CuAg2Mo2 in I4mm, ε_[001] = +1.6%, uniaxial by r2SCAN → electronic density of states near the Fermi level (within about 0.2 eV) 0.674 states/eV per atom, E_strain 1.321 meV atom⁻¹, uniaxial tensile stress (negative in compression) 1.816 GPa